Calculated properties

orthorhombic LaCuIn3 (space group Fmm2) was studied in DFT-PBEsol, where its electronic density of states near the Fermi level (within about 0.4 eV) equals 0.354 states/eV per atom, its shear modulus (VRH average) equals 30.69 GPa, its Young's modulus E in the Hill approximation equals 80.58 GPa, its ν_H equals 0.313, its longitudinal wave velocity of the polycrystalline aggregate equals 3.794 km s⁻¹ and its aggregate shear-wave velocity V_S equals 1.981 km s⁻¹.
Within v2-sregTM, hexagonal Hf4AuZnC2 (space group P-6m2) is found to have an electronic density of states near the Fermi level (within about 0.4 eV) of 0.598 states/eV per atom.
Hg substituting for Al (site 4 of 6) in IrPtNi4Al6 (space group P1) (1 in 18) was studied in r2SCAN+SOC, where its electronic density of states near the Fermi level (within about 0.4 eV) equals 0.378 states/eV per atom.
The point defect W(Pd) in orthorhombic TaPd2 (space group Immm) (on 1 of 18 sublattice sites) was studied in optB88-vdW, where its electronic density of states near the Fermi level (within about 0.4 eV) equals 0.665 states/eV per atom.
Within DFT-PBEsol, cubic TiTaMn4 (space group F-43m) is found to have an electronic density of states near the Fermi level (within about 0.4 eV) of 1.374 states/eV per atom, a spin polarization near the Fermi level of 7.07 % and a largest atomic spin magnetic moment of 0.543 Bohr magnetons.
The neutral point defect V(Hf) in tetragonal Hf2ZrPd9 (space group P4/mmm) (supercell of 24 atoms) was studied in DFT-PBEsol (remark: doubtful: the average over energy may be far from the value at the Fermi level itself, and can even change the other way), where its electronic density of states near the Fermi level (within about 0.4 eV) equals 0.515 states/eV per atom.
Within HISS+SOC, a two-dimensional (2D) nanosheet of PtPdTe3Se is found to have an electronic density of states near the Fermi level (within about 0.4 eV) of 0.395 states/eV per atom.
The neutral point defect V(Ba) in tetragonal BaZn2Bi2 (space group I4/mmm) (supercell of 25 atoms) was studied in DFT (r2SCAN), where its electronic density of states near the Fermi level (within about 0.4 eV) equals 0.290 states/eV per atom.
The point defect Ca(Ti) in NiAs-type TiSe (space group P63/mmc) (on 1 of 18 sublattice sites) was studied in DFT-PBEsol, where its electronic density of states near the Fermi level (within about 0.4 eV) equals 0.672 states/eV per atom.
The point defect Li(Pd) (site 2 of 2) in TiAl3-type VPd3 (on 1 of 24 sublattice sites) was studied in DFT (r2SCAN), where its electronic density of states near the Fermi level (within about 0.4 eV) equals 0.853 states/eV per atom, its spin polarization near the Fermi level equals 38.55 % and its largest atomic spin magnetic moment equals 1.653 Bohr magnetons.
Within HSE12s, TiCoNiAl5 (space group I4mm) is found to have an electronic density of states near the Fermi level (within about 0.4 eV) of 0.288 states/eV per atom and a mixing energy relative to TiNi2Al5 and TiCo2Al5 in the I4/mmm structure of 25.27 meV per atom.
Within DFT-PBEsol, the point defect Co(Ni) (next to 2 In, 8 Ni and 2 Ta) in tetragonal TaNi6In (space group P4/mmm) (on 1 of 24 sublattice sites) is found to have an electronic density of states near the Fermi level (within about 0.4 eV) of 0.635 states/eV per atom.
Within HSE06+D3(BJ), a neutral Ti-on-Pt antisite (site 2 of 2) in TiPt3Se8 (space group P-3m1) (36-atom cell) is found to have an electronic density of states near the Fermi level (within about 0.4 eV) of 0.146 states/eV per atom.
Within r2SCAN+rVV10, P substituting for Se (next to 1 Ta and 2 W) in Ta2NbWSe8 (space group Pmm2) (1 in 16) is found to have an electronic density of states near the Fermi level (within about 0.4 eV) of 0.510 states/eV per atom.
Within hybrid DFT (HSE06), the point defect Mo(Zr) in trigonal Hf3Zr3IrSb2 (space group P31m) (on 1 of 9 sublattice sites) is found to have an electronic density of states near the Fermi level (within about 0.4 eV) of 0.448 states/eV per atom.
Within DFT (r2SCAN), triclinic MoAsP (space group P1) is found to have an electronic density of states near the Fermi level (within about 0.4 eV) of 0.193 states/eV per atom and a mixing energy relative to MoP2 and MoAs2 in the Cmc21 structure of 23.71 meV per atom.